HSE06 gives a monoclinic CaAuGa(110) slab [C2/m] (slab thickness = 7.8 Å) a vacuum work function of 4.3 eV.
LDA predicts that the (110) surface of V3Rh2Pt [P4/mmm] (7.6 Å film) has a vacuum work function of 5.0 eV.